cubic ThSe (thorium monoselenide) (Pm3̄m, cubic)
functional: PBEsol
300 K nanowire resistivity for a square cross section 8 nm on a side: 11.8 micro-ohm cm

tetragonal RaAuH₂ (I4/mcm, tetragonal)
functional: PBEsol
300 K nanowire resistivity for a square cross section 8 nm on a side: 48.0 micro-ohm cm

rhombohedral ScTaC₂ (R3̄m, rhombohedral)
functional: PBEsol
300 K nanowire resistivity for a square cross section 8 nm on a side: 46.8 micro-ohm cm

LaCoSi3 (I4mm)
functional: PBEsol
300 K nanowire resistivity for a square cross section 8 nm on a side: 41.2 micro-ohm cm

tetragonal Pd₅HgP (P4/mmm, tetragonal)
functional: PBEsol
300 K nanowire resistivity for a square cross section 8 nm on a side: 24.8 micro-ohm cm

tetragonal Be₂Zn₂P₃ (I4̄m2, tetragonal)
functional: PBEsol
300 K nanowire resistivity for a square cross section 8 nm on a side: 50.5 micro-ohm cm

rhombohedral Ni₃InPbS₂ (R3̄m, rhombohedral)
functional: PBEsol
300 K nanowire resistivity for a square cross section 8 nm on a side: 83.0 micro-ohm cm

cubic Li₂PdAl (F4̄3m, cubic)
functional: PBEsol
300 K nanowire resistivity for a square cross section 8 nm on a side: 18.6 micro-ohm cm

tetragonal TiGePo (P4/nmm, tetragonal)
functional: PBEsol
300 K nanowire resistivity for a square cross section 8 nm on a side: 38.1 micro-ohm cm

tetragonal LaPdCuSi₂ (I4̄m2, tetragonal)
functional: PBEsol
300 K nanowire resistivity for a square cross section 8 nm on a side: 18.6 micro-ohm cm

tetragonal BaZn₂GeSi (I4mm, tetragonal)
functional: PBEsol
300 K nanowire resistivity for a square cross section 8 nm on a side: 58.8 micro-ohm cm

hexagonal Zr₆MoSb₂ (P6̄2m, hexagonal)
functional: PBEsol
300 K nanowire resistivity for a square cross section 8 nm on a side: 64.9 micro-ohm cm

Mg3CuAl3Si2 (P-62m)
functional: PBEsol
300 K nanowire resistivity for a square cross section 8 nm on a side: 28.5 micro-ohm cm

tetragonal KCu₂Se₂ (I4/mmm, tetragonal)
functional: PBEsol
300 K nanowire resistivity for a square cross section 8 nm on a side: 50.8 micro-ohm cm

NaSrAu2P2 (P-3m1)
functional: PBEsol
300 K nanowire resistivity for a square cross section 8 nm on a side: 23.6 micro-ohm cm

La2Ni2Sn (Immm)
functional: PBEsol
300 K nanowire resistivity for a square cross section 8 nm on a side: 70.1 micro-ohm cm